Computed values

[a mean-field microkinetic model on optB88-vdW//rev-vdW-DF2 (worse than guessing on published processes)] thermal ALD of W on W(110) using WF6 and Si2H6, doses: 10 Pa for 2 s then 100 Pa for 10 s, with 5 s purges (remark: this model missed its lab check; some by-products' volatility is assumed; self-limited growth, with solid WSi2 favoured): net W growth per cycle at 100 °C = 4.8 atoms/nm²